{"compound": "InGaZnO₄ (amorphous, low density, 4.75 g/cm³)", "system": "O atom (bonded to 2 In and 1 Ga; 2.91 Å from the defect) at interstitial H (charge +1; as a hydroxyl; nearest metals In at 2.6 Å, In at 2.6 Å, Ga at 2.8 Å, Zn at 3.4 Å and In at 3.5 Å)", "method": "HSE06 on r2SCAN geometries", "remark": "such values missed their lab check; a learned potential made the glass", "¹⁷O quadrupole coupling constant (C_Q) [MHz]": 5.46}